compound & space group & theory & result \\
\hline
ordered HfAs₀.₅P₀.₅ & R3m, no. 160 & r2SCAN & Drude plasma energy ħΩ_p 1.40 eV; Fermi-surface rms average of v_F 3.52 ×10⁵ m/s; figure of merit ρ_0λ 94.1 ×10⁻¹⁶ Ω m²; plasma frequency along the direction where it is lowest 0.99 eV; maximum Drude plasma frequency 1.56 eV; ρλ product along the best axis 75.8 ×10⁻¹⁶ Ω m² \\
ScRuZn2 & I4/mmm & r2SCAN & V/N 15 Å^3/atom \\
ilmenite CoTiO₃ & - & r2SCAN+U & mean Co spin moment together with the spin it induces in its surroundings 3 μB \\
C₁₁H₁₆O₅ & P-1, no. 2 & r2SCAN+rVV10 & m*_DOS (electrons) 11 m0; CB effective density of states at 300 K 9.5e+20 cm⁻³; CB1–CB2 separation 0.01 eV; valence-band hole effective mass 18 m0; hole DOS effective mass 14 m0; effective density of states in the valence band at 300 K 1.3e+21 cm⁻³ \\